Simulation summary

With HSE06, we obtain for an isolated sheet of B6C3SeS2 (remark: doubtful) an electron affinity of 3.13 eV.

With PBE+D3, we obtain for a (110) slab of Ca2SrPBi (~9 Å thick, indexed on the ordered crystal's axes) an electron affinity of 3.40 eV.

Calculations on the (100) surface of BaSrF4 (Pmn21) (6.0 Å film) with PBE yield an electron affinity of 1.34 eV.

Calculations on an isolated sheet of romarchite (SnO) (1L nanosheet) with vdW-DF-cx yield an electron affinity of 2.18 eV. Measurements on SnO (P4/nmm) find an electron affinity of 3.8 eV (printed film about 4 nm thick, UPS).

Calculations on the (010) surface of Ge5STe4 (Cm) (6.1 Å film) with LDA yield an electron affinity of 4.52 eV.

With LDA, we obtain for the (0 1 0) surface plane of SnMgO2 (P21/m) (3.5 Å thick film) an electron affinity of 3.33 eV.

With PBE+rVV10L, we obtain for the (1 0 0) surface plane of Zn2CdS3 (I-4m2) (3.9 Å thick film) an electron affinity of 3.64 eV.

Calculations on a sheet of 3R-MoSe2 (R3m) (1 layer) with LDA yield an electron affinity of 4.00 eV.

Calculations on an isolated sheet of BiSbSe2Te with PBEsol yield an electron affinity of 4.90 eV.

With r2SCAN, we obtain for the (100) surface of HgMg4Te5 (I-4) (20.4 Å film) an electron affinity of 3.91 eV.

With HSE06@PBE, we obtain for the (1 1 0) surface plane of zinc-blende BN (5.1 Å thick film) an electron affinity of 3.35 eV. In the lab, BN (cubic, F-43m) shows an electron affinity of -0.3 eV.

With LDA, we obtain for an isolated sheet of tetragonal PbO (thickness of 3 layers) an electron affinity of 2.83 eV.

With HSE06@PBE, we obtain for the (1 1 0) surface plane of cubic InP (F-43m) (8.4 Å thick film) an electron affinity of 3.82 eV. Measurements on it find an electron affinity of 4.38 eV (single crystal, (110) face, photoelectric threshold minus gap).

Calculations on the (110) surface of chalcopyrite AgGaS2 (I-42d) (6.0 Å film) with PBE+D3(BJ) yield an electron affinity of 3.76 eV.

With r²SCAN+D3(BJ), we obtain for the (1 0 0) surface plane of ZnO (P42/mnm) (5.5 Å thick film) an electron affinity of 3.64 eV. In experiments on ZnO (wurtzite, P63mc), the electron affinity is 4.35 eV.

With HSE06@PBE, we obtain for the (11-20) surface plane of BiLiO3 (R-3c) (10.8 Å thick film) an electron affinity of 7.46 eV.